First-principles data

At the r²SCAN level, CaPd5As2 (110) (Immm) shows a work function Φ of 3.9 eV.

At the r²SCAN level, SmPtAs (P63/mmc) shows a shear elastic modulus of 51 GPa and an elastic modulus (E) of 135 GPa.

According to r²SCAN, Nd4TiSn3O14 (11-20) (R-3m) has a surface energy σ of 1.9 J/m².

According to r²SCAN, La2Ni2Ge (Immm) has a cell volume per atom of 20 Å^3/atom.

At the r2SCAN+U level, HfTi7Si8O28 (C2) shows an E_f of -3.2 eV atom⁻¹.

At the r²SCAN level, the (160) surface of MgZn3O4 (Pmc21) shows a surface energy σ of 1.3 J/m².

According to r²SCAN, a dilute solid solution of copper in Ta2W5 (R-3m) has a copper heat of solution of 1.67 eV, a ΔH_sol(Cu) at saturation of 1.67 eV, a Cu impurity relaxation volume Ω_rel of -2.3 Å3 and a solution enthalpy difference (at saturation minus from the element) of 0.00 eV.

According to r2SCAN+U, Y7AlCr8Te8O48 (P-1) has a total magnetic moment per atom of 0.0 Bohr magnetons per atom.